First-principles data

| Crystal | Symmetry | System | Method | Remark | Cell spin magnetic moment [μB] | Maximum site-projected spin moment [μB] |
|---|---|---|---|---|---|---|
| cubic Mg$_2$Si | Fm$\bar{3}$m, No. 225 | neutral vacancy on the Mg sublattice (V$_{Mg}$), 24-atom cell | r2SCAN meta-GGA | doubtful | 0.293 | 0.019 |
| rhombohedral Sr$_3$As$_2$O$_8$ | R$\bar{3}$m, No. 166 | Sn replacing As (Sn$_{As}$), 1 in 4 | RPBE | - | 1 | 0.269 |
| monoclinic ordered Bi$_2$Se$_{1.5}$Te$_{1.5}$ | Cm, No. 8 | neutral Se on the Bi site (Se$_{Bi}$) (site 1 of 4), 30-atom cell | rVV10 | doubtful | 0.333 | 0.084 |
| cubic BaCl2 | Fm-3m | K substituting for Ba, 12.5% K | rSCAN | doubtful: the moment doesn't fit the electron count, so bands are partly filled on this k-mesh | 0.783 | 0.068 |
| rhombohedral Al$_7$AsSb$_6$ | R3m, No. 160 | neutral vacancy on the Al sublattice (V$_{Al}$) (site 3 of 7), 42-atom cell | HSE06 hybrid DFT | doubtful | 0.000 | 0.007 |
| MoSe$_2$ | - | Nb replacing Mo (Nb$_{Mo}$) in a sheet, 14.3% Nb | DFT (PBE) | doubtful: the moment doesn't fit the electron count, so bands are partly filled on this k-mesh | 0.548 | 0.086 |
| CuAu-ordered Al$_{0.5}$Ga$_{0.5}$As | - | neutral vacancy on the As sublattice (V$_{As}$), 32-atom cell | DFT-LDA | doubtful | 0.000 | 0.000 |
| cubic Rb$_4$GeS$_4$ | P$\bar{4}$3m, No. 215 | neutral vacancy on the Ge sublattice (V$_{Ge}$), 36-atom cell | DFT (PBEsol) | - | 4 | 0.571 |
| monoclinic Ga$_5$AlP$_2$As$_4$ | Pm, No. 6 | Ge replacing As (Ge$_{As}$) (site 2 of 4), 12.5% Ge | DFT (PBEsol) | doubtful | 0.233 | 0.038 |
| WMoS4 | P-3m1 | Nb substituting for W, 1 in 6 | DFT-LDA | doubtful | 0.117 | 0.023 |
| monoclinic YSc$_3$AlN$_5$ | Cm, No. 8 | neutral N self-interstitial (N$_{i}$), 30-atom cell | DFT-LDA | doubtful: the moment doesn't fit the electron count, so bands are partly filled on this k-mesh | 0.510 | 0.129 |
| Cs2AgAlCl6 | Fm-3m | Ge substituting for Al, 1 in 4 | DFT (PBEsol) | doubtful | 0.236 | 0.039 |
| trigonal ordered In$_{0.5}$Ga$_{0.5}$As | P3m1, No. 156 | neutral As self-interstitial (As$_{i}$), 36-atom cell | DFT-LDA | doubtful | 0.164 | 0.050 |
| triclinic In$_2$PO$_5$ | P$\bar{1}$, No. 2 | As replacing O (As$_{O}$) (site 1 of 5), 1 in 20 | r2SCAN meta-GGA | - | 1 | 0.339 |
| Mn2SnMoO7 | Cm | neutral O vacancy (site 1 of 5), 33-atom cell | DFT (PBE) | - | 28 | 4.492 |
| monoclinic CoV$_2$O$_6$ | C2/m, No. 12 | neutral F interstitial defect (F$_{i}$), 27-atom cell | PBE+rVV10L+U | - | 10 | 3.175 |